DFT results

Within r²SCAN+rVV10, a free-standing (001) film of 2 cation layers cut from monoclinic (P21/c) Hf0.5Zr0.5O2 (Hf and Zr in alternate planes, in-plane lattice relaxed, with areas as cut, bare) (remark: not checked against measurements; the film left that phase as it relaxed, and what it became depends on the search) is found to have a layer-averaged bond length for cation layer 1 (layer 1 outermost, both faces averaged) of 2.049 Å.
an isolated slab with 6 metal-atom layers built from bulk antipolar Pbca HfO2 in the (100) orientation (1 adsorbed NH3 per face per 26 Å² surface unit cell, indices based on a 10.0 × 5.2 × 5.0 Å unit cell) was studied in r²SCAN+rVV10 (remark: not checked against measurements), where its layer-averaged bond length for cation layer 1 (layer 1 outermost, both faces averaged) equals 2.107 Å, its layer-averaged bond length for cation layer 2 (layer 1 outermost, both faces averaged) equals 2.129 Å and its layer-averaged bond length for cation layer 3 (layer 1 outermost, both faces averaged) equals 2.134 Å.
a free-standing ZrO2 slab (parent phase: tetragonal P42/nmc, orientation: (101), cation layers: 2) (indexed with a = 3.6 Å, b = 3.6 Å, c = 5.2 Å, slab cell relaxed in plane, per-area values normalized to the as-cut area, no adsorbates) was studied in r²SCAN+rVV10 (remark: not checked against measurements; the film left that phase as it relaxed, and what it became depends on the search), where its layer-averaged bond length for cation layer 1 (layer 1 outermost, both faces averaged) equals 2.157 Å.